{"compound": "a-SiO2 terminated by OH at an areal density of 4.1 nm⁻²", "system": "band of the antisymmetric Si-O stretch of O bonded to two Si (the lower in wavenumber of 2 such; one mode per cell) at the reacting site after the step O-H* + O-SiCl3* → (O)2SiCl2* + HCl (earlier: SiCl4 binds at O-H and loses Cl as HCl), in-plane cell area of 1.5 nm²", "method": "rev-vdW-DF2", "remark": "not checked against measurements; one small patch, and a learned potential made the glass; the product may have lower forms", "IR intensity per cell from the dynamic dipole normal to the surface [km/mol]": 140}
{"compound": "amorphous InGaZnO4 of low density (5.24 g/cm³)", "system": "O atom (bonded to 1 In and 2 Ga; to 2 In and 2 Ga without the defect; 2.92 Å from the defect) at an O vacancy holding two H (charge +2; as one H on metal and a hydroxyl; the missing O was bonded to 2 In and 2 Zn; nearest metals Zn at 1.9 Å, Zn at 2.0 Å, In at 2.3 Å, In at 2.7 Å and Ga at 3.5 Å)", "method": "DFT-r2SCAN", "remark": "not checked against measurements; a learned potential made the glass; without the cell's charged background, about 0.2 eV higher per unit of positive charge; with the core hole its sign may differ", "O 1s XPS binding energy shift (initial-state approximation) referenced to the mean of all O sites in the defect-free film [eV]": 0.44, "initial-state O 1s core-level shift (CLS) from the same atom's binding energy in the pristine structure [eV]": -0.12}
{"compound": "bare W(110)", "system": "reaction Mo(CO)6 → Mo(CO)5* + CO* at a full inhibitor layer of benzenethiol (bound by PhSH → C6H5* + S* + ½ H2; 2.0 per nm²), less one molecule per cell,, 1.48 nm² cell, gas at 10 Pa", "method": "transition-state theory on optB88-vdW//r2SCAN+rVV10", "remark": "not checked against measurements; an upper limit; other bonds change too; with estimated vibrations", "log10 of the net rate per site in s⁻¹ at 150 °C, for this reaction in the absence of competing ones": 4.2, "log10 of the net rate per site in s⁻¹ at 250 °C, for this reaction in the absence of competing ones": 4.2, "log10 of the net rate per site in s⁻¹ at 350 °C, for this reaction in the absence of competing ones": 4.1}
{"compound": "O at the Σ3 (111)[1-10] symmetric tilt grain boundary in bcc Mo", "system": "1.45 solute atoms per nm²", "method": "DFT-PBEsol", "remark": "the same calculation in r2SCAN missed its lab check", "segregation energy at the most stable site, relative to the most stable site in bulk Mo (negative = bound) [eV]": -2.56}